Calculated properties

LAK on r²SCAN geometries predicts that an In atom (bonded to 5 O; 3.27 Å from the defect) at interstitial H (charge -1; as H on metal; nearest metals Zn at 1.6 Å, Zn at 1.7 Å, Ga at 2.7 Å, In at 2.9 Å and In at 3.3 Å) in InGaZnO4 quenched into the amorphous state at 3 K ps⁻¹ (remark: such values missed their lab check, which had only other elements; a learned potential made the glass; usually not the lowest form at this charge) has a ¹¹⁵In C_Q of -234 MHz.